DFT results

- Cu2FeAlO4 (space group P-31m): DFT (PBEsol) magnetic moment 0.1 μB per atom